Computed values

cubic FeSi [Pm-3m], (110) plane strained biaxially by +2%
functional: HSE12s
remark: doubtful: the average over energy may be far from the value at the Fermi level itself, and can even change the other way
electronic density of states near the Fermi level (within about 0.2 eV): 0.052 states/eV per atom

rhombohedral Br<sub>6</sub>MnPt [R-3]
functional: vdW-DF-cx
ΔH<sub>f</sub>: -0.9 eV/atom

trigonal As<sub>2</sub>MgO<sub>6</sub> [P-31m]
functional: r2SCAN meta-GGA
V/N: 10 Å3/atom

tetragonal Ba<sub>2</sub>ClInO<sub>3</sub> [P4/nmm]
functional: r²SCAN+D3(BJ)
remark: without LO-TO splitting
highest optical phonon frequency at Γ: 581 1/cm

monoclinic La<sub>3</sub>NOSSe [Cm]
functional: r2SCAN meta-GGA
computed band gap E<sub>g</sub>: 2.3 eV

zinc-blende AsGa [F-43m], [001] axis strained uniaxially by +1.5%
functional: DFT (PBEsol)
strain energy: 1.256 meV/atom
σ<sub>uniaxial</sub> (tensile > 0): 1.213 GPa

tetragonal AgScSe<sub>2</sub> [I-42d]
functional: HSE06 hybrid DFT
V/N: 28 Å3/atom

tetragonal AlIr<sub>2</sub>VY [I-4m2]
functional: BEEF-vdW
electronic density of states near the Fermi level (within about 0.2 eV): 1.156 states/eV per atom